Computed values

formula, space group, method, remark, total magnetic moment per atom [μB per atom]
ScCoSr₂PO₃, P4/nmm, r2SCAN meta-GGA, the magnetic order is undecided, 0.08
V₁₄SiCH₃Se₂₈, P3, r²SCAN+rVV10, the magnetic order is undecided, 0.37